Simulation summary

Crystal	Case	Theory	Remark	Stable charge state q at EF = EV (amorphous In₃GaZn₂O₈) [e]	Stable charge state with the Fermi level at the conduction band minimum of a-In₃GaZn₂O₈ [e]
O vacancy with 2 neighboring O replaced by 2 N, near the a-Al₂O₃/a-In₃GaZn₂O₈ interface	0.4 Å into the amorphous In3GaZn2O8 from interface 1	HISS	one site in one model; shallow levels aren't counted; includes a wider rearrangement of the stack	4	0.00
defect complex of an oxygen vacancy and an added sulfur atom near the a-HfO₂/a-In₃GaZn₂O₈ heterointerface	0.5 Å into the amorphous In3GaZn2O8 from interface 1	HISS	one site in one model; shallow levels aren't counted; includes a wider rearrangement of the stack	4	0.00